DFT results

Na$_2$TbTmSe$_4$ in P2/m
functional: r²SCAN+rVV10
m$_e$*: 0.52 m₀

Ba$_2$BiPdO$_6$ in C2/m
functional: r²SCAN
m$_e$*: 8.20 m₀

orthorhombic benzene (C$_6$H$_6$)
functional: r²SCAN+rVV10
m$_e$*: 2.10 m₀

Ce$_2$N$_2$Se in P$\bar{3}$m1
functional: r²SCAN
m$_e$*: 4.90 m₀